Calculated properties

We ran rev-vdW-DF2 on r2SCAN+rVV10 geometries on one N2 molecule on free-standing graphene with a 16-atom hole (four rings, fused as in pyrene) whose 10 rim atoms are replaced by O (remark: r2SCAN+rVV10 missed its lab check on the few such cases measured) and found that its physisorption energy (negative if bound) is -0.103 eV.
We ran r2SCAN+rVV10 on rescaled rev-vdW-DF2 geometries on P/NbSi₂(101̄2) (Si-terminated surface) (1.0 P atoms/nm², most stable site) (remark: the same calculation in rev-vdW-DF2 missed its lab check on pure metals) and found that its Ead of P with μ_P = E(PH₃) − (3/2) E(H₂) (gas-phase molecules, negative if exothermic) is -1.42 eV.